{"formula": "substrate-free GeO2 film (tetragonal rutile, P42/mnm) with (001) orientation and 10 layers of cations", "case": "(2×2) surface cell of 78 Å², 8 H2O adsorbed per side", "xc": "r2SCAN+rVV10", "remark": "not checked against measurements", "mean bond length of OH bound to 1 cation (at the surface) [Å]": 1.87, "mean Bader charge of OH bound to 1 cation (at the surface) [e]": -0.64, "mean bond length of OH bound to 2 cations (at the surface) [Å]": 1.88, "mean Bader charge of OH bound to 2 cations (at the surface) [e]": -0.65}